- WMo₂SnTe₈, ultrathin sheet, +2.25% uniaxial strain in its plane, at right angles to a shortest lattice vector: PBE+D3(BJ) DOS near E_F (about ±0.2 eV) 0.526 states/eV per atom, strain energy 3.373 meV atom⁻¹, σ_2D (uniaxial, tensile positive) 2.636 N/m
- KGaF₄ in I4̄m2: LDA ΔH_f -2.8 eV atom⁻¹